Simulation summary

PBEsol gives a (110) film of CuK2O2 (thickness ≈ 11 Å, indices referred to the ordered cell) a lattice constant a of 5.471 Å, a lattice constant b of 12.87 Å, a mean distance to the nearest neighbour of 2.101 Å and a height between the outermost atoms of 8.162 Å.
r2SCAN gives AlCuIrHf [F-43m, no. 216] a lattice constant a of 6.252 Å.
r2SCAN predicts that Fe4MoHf5 [P4/mmm, no. 123] has a lattice constant a of 3.148 Å, a lattice constant c of 15.99 Å, a density of 12.69 g/cm³, a mean distance to the nearest neighbour of 2.724 Å and a shortest distance between two atoms of 2.699 Å.
r2SCAN predicts that Rh2Sr2GeSi [P4mm, no. 99] has a lattice constant a of 4.110 Å and a lattice constant c of 8.907 Å.